Simulation summary

Calculations on a (010)-oriented surface of monoclinic AgZnInTe3 (space group Cm) (6.7 Å thick film) with vdW-DF3-opt1 yield an electron affinity of 4.20 eV.

Calculations on a (100)-oriented surface of tetragonal NaAlSe2 (space group I4/mcm) (3.8 Å thick film) with r²SCAN yield an electron affinity of 2.77 eV.